r2SCAN gives Al₂B₃As₃Sb₂ [Imm2] a length of lattice vector a of 3.709 angstrom, a b lattice parameter of 3.759 angstrom, a unit cell dimension c of 27.56 angstrom, a calculated density of 4.795 g/cm3, an average nearest-neighbor distance of 2.248 angstrom and a distance from aluminum to the closest atom in its first coordination shell of 2.411 angstrom.
PBEsol predicts that FrCsNaSb [P3̄m1] has a min. optical phonon freq. at Γ (imag. as negative) of 29.48 cm^-1.
r2SCAN+rVV10 predicts that TaVPt2Se8 [P-1] has a net spin moment of 0.2 Bohr magnetons per atom.
HSE06 predicts that B₂AsBi [R3m] has a computed bandgap energy of 0.7 eV.
GLLB-SC gives ordered MgSe₀.₅S₀.₅ [P4̄m2] (remark: doubtful) a hole eff. mass (directional harmonic avg.) of 0.752 m0.
SevenNet-0 (machine-learned potential) gives TiMnO₄ [P2₁/c] (+2% equibiaxial strain in (001)) a volume per atom of 10 A^3/atom.
PBEsol predicts that Sb2AlP2As [I4/mmm] has an E_form of 0.0 eV atom⁻¹.
PBEsol+DMFT gives Rb₂NbBr₆ [Fm3̄m] a long-time d-shell moment in the paramagnet (maximum over sites) of 0.931 μB and a highest instantaneous on-site magnetic moment of the d electrons of 1.669 μB.
r2SCAN gives Zr₂GeC [P6₃/mmc] (using the Zr₂PbC cell parameters) a computed bandgap energy of 0.0 eV.
rev-vdW-DF2 gives ScHSSe [Cmc21] (+3% biaxial strain in the (010) plane) (remark: doubtful) a hole eff. mass (directional harmonic avg.) of 0.656 m0.
SCAN gives BiMoN₃ [Ama2] (uniaxial strain ε = -2% along [100]) a computed Eg^dir of 1.496 eV.
r2SCAN predicts that PtPdNi₂SiGe₃ [Pm] (uniaxial strain ε = -0.8% along [001]) has a first-shell Ge bond distance (max.) of 2.776 angstrom and a mean ε_trans of 0.269 %.
PBEsol predicts that Mg₃Pt₂Cd₂ [R3̄m] (using the Mg₃Pt₂In₂ cell parameters) has a bulk modulus of 86 GPa.
r2SCAN gives AuCu3-type UPb₃ [Pm3̄m] (remark: not the ground state; doubtful: the cell isn't fully relaxed) a density of states within about 0.2 eV of the Fermi energy of 1.849 states/eV per atom, a mean Fermi speed of 1.941 10⁵ m/s, a spin polarization near the Fermi level of 65.87 %, a Hill shear modulus of 22.07 GPa, a polycrystalline Young's modulus (Hill) of 60.52 GPa and a single-crystal elastic constant C11 of 92.87 GPa.
PBEsol predicts that HfTaNb [P3m1] has an E_form of 0.1 eV atom⁻¹.
HSE06+BSE predicts that C₁₂H₁₀Cl₂HgN₂O₄ [P1̄] (at 2 gigapascals) has an electron–hole binding energy of the lowest direct excitonic state of 0.921 eV.
PBEsol predicts that CdHfSi2O7 [C2] has an effective mass of electrons of 0.47 m0.
r2SCAN gives SnPb5SeTe5 [Cm] (remark: doubtful) a hole eff. mass (directional harmonic avg.) of 0.170 m0.
r2SCAN predicts that TaW4MoN6 [P-6m2] (-1.5% biaxial strain in the (11-20) plane) has a strain perpendicular to the (112̄0) plane of 1.068 %.
optPBE-vdW gives Nb₂CoIrNi₈ [P4̄m2] (uniaxial strain ε = +1.6% along [100]) a density of states within about 0.4 eV of the Fermi energy of 1.058 states/eV per atom, a spin polarization near the Fermi level of -25.22 % and a highest spin moment of any atom of 1.439 μB.
r2SCAN gives Pb₂AlTaO₆ [P4/mmm] (using the Pb₂FeTaO₆ cell parameters) an average nearest-neighbor distance of 2.128 angstrom and an average distance from the Al site to its 6 nearest neighbors of 2.002 angstrom.
PET-MAD-S 1.6 (machine-learned potential) gives LaRhTl₄Si₂ [P4/mmm] (remark: doubtful: it relaxed to a cell whose proportions differ from the given one's by over 8%) a Hill shear modulus of 19.21 GPa, a polycrystalline Young's modulus (Hill) of 52.31 GPa, a single-crystal elastic constant C11 of 94.33 GPa, a single-crystal elastic constant C12 of 62.57 GPa, a single-crystal elastic constant C13 of 46.69 GPa and a single-crystal elastic constant C33 of 76.15 GPa.
HSE06 predicts that Mn₃Au₅ [Cmmm] (at 6 gigapascals) has a volume per atom of 17 A^3/atom.
r2SCAN predicts that BaCaCo₂O₈ [C2] has an E_form of -1.6 eV atom⁻¹.